BeSbF₅ (space group P4/n, No. 85) by HSE06 → theoretical band gap 6.28 eV
YBS₃ (space group Pna2₁, No. 33) by HSE06 → theoretical band gap 3.29 eV